DFT results

Within dielectric-dependent range-separated hybrid r2SCAN, Ga_Sn paired with an adjacent V_S in unsupported monolayer 1T-SnS2 is found to have a most stable charge with Fermi level in mid gap of 1 e, a highest stable charge of 1 e and a lowest stable charge of -1 e.
Within rev-vdW-DF2, Mg on B's site beside a vacancy of N in free-standing monolayer h-BN is found to have a most stable charge with Fermi level in mid gap of 0.00 e.
Within rev-vdW-DF2, As on Ga's site in free-standing monolayer GaS is found to have a most stable charge with Fermi level in mid gap of 0.00 e.
Within r2SCAN+rVV10, freestanding 2H-MoS2 (monolayer, 2% biaxial tensile strain) with one adsorbed Ti atom is found to have a most stable charge with Fermi level in mid gap of 0.00 e.
Within r2SCAN+rVV10, Al adatom, S side, on free-standing monolayer Janus 2H-WSSe is found to have a most stable charge with Fermi level in mid gap of 1 e.
Within hybrid DFT (HSE06), an adatom of H on free-standing monolayer ZrNCl (β) is found to have a most stable charge with Fermi level in mid gap of 1 e, a highest stable charge of 1 e and a lowest stable charge of 0.00 e.
Within rev-vdW-DF2, Lu_W in free-standing monolayer 2H-WSe2 (remark: a further charge may be stable) is found to have a most stable charge with Fermi level in mid gap of -1 e.
the inner-site C_N defect in an isolated WSi2N4 monolayer was studied in hybrid DFT (HSE06), where its most stable charge with Fermi level in mid gap equals -1 e, its highest stable charge equals 0.00 e and its lowest stable charge equals -1 e.
an adatom of Ti on free-standing monolayer WS2 (2H) under 2% biaxial compression was studied in r2SCAN+rVV10, where its most stable charge with Fermi level in mid gap equals 1 e.
an adatom of Pt on free-standing monolayer 1T-PtS2 was studied in r2SCAN+rVV10, where its most stable charge with Fermi level in mid gap equals 0.00 e.
CH_Se substitutional complex in monolayer 1T-ZrSe2 without substrate was studied in dielectric-dependent range-separated hybrid r2SCAN, where its most stable charge with Fermi level in mid gap equals -1 e, its highest stable charge equals 1 e and its lowest stable charge equals -1 e.
Se-site As in free-standing 1T-SnSe2 single layer was studied in dielectric-dependent range-separated hybrid r2SCAN, where its most stable charge with Fermi level in mid gap equals 1 e, its highest stable charge equals 1 e and its lowest stable charge equals -1 e.
Fe on Mo's site beside a vacancy of Se in free-standing monolayer 2H-MoSe2 was studied in rev-vdW-DF2, where its most stable charge with Fermi level in mid gap equals 0.00 e.
Within rev-vdW-DF2, Pt on S's site in free-standing monolayer 1T-HfS2 is found to have a most stable charge with Fermi level in mid gap of 0.00 e.